Calculated properties

compound	system	method	median heat-carrier MFP [nm]	κ-weighted median phonon speed [km/s]	thermal-conductivity-weighted median phonon lifetime [ps]
huntite-type ytterbium aluminum borate	evaluated at temperature T = 300 K	DFT (r2SCAN)	8.7	3.3	2.4